formula & case & functional & remark & result \\
\hline
a-Ga-Zn-O (cation ratio Ga:Zn = 1:2) & O atom (neighbours Ga at 1.81 Å (which has 4 O), Zn at 1.91 Å (4 O), Zn at 1.93 Å (4 O); 3.76 Å from the defect) at an O vacancy (charge 0; the missing O was bonded to 2 Ga and 1 Zn; nearest metals Ga at 1.6 Å, Ga at 1.6 Å, Zn at 2.9 Å, Zn at 3.4 Å and Zn at 3.4 Å), smeared by 1 eV, energy axis anchored to the peak position measured for ZnO & r²SCAN with a full core hole & not checked against measurements; a learned potential made the glass; includes a lasting rearrangement of the glass & X-ray absorption cross-section σ at O K-edge peak 1 of 2 1.31 Mb; peak absorption cross section at the oxygen K edge (2nd peak out of 2) 0.44 Mb \\
a-Ga-Zn-O (cation ratio Ga:Zn = 1:1) & O atom (neighbours Ga at 1.85 Å (which has 4 O), Ga at 1.88 Å (5 O), Zn at 1.95 Å (4 O)), no defects, quench #1, broadening = 1 eV, energy calibrated to expt. ZnO peak & LAK with a full core hole on r²SCAN geometries & not checked against measurements; a learned potential made the glass & X-ray absorption cross-section σ at O K-edge peak 1 of 3 0.99 Mb; peak absorption cross section at the oxygen K edge (2nd peak out of 3) 1.22 Mb; σ_abs at the 3rd of 3 O K-edge peaks 0.73 Mb \\